DFT results

When Re on Al's site in YAl3N4 in Cm (an ordered alloy, on the 2a site with 4 N neighbours at a mean 1.96 Å) is calculated with DFT-r2SCAN, the Q_Bader(Re), q = -2 is 0.31 e.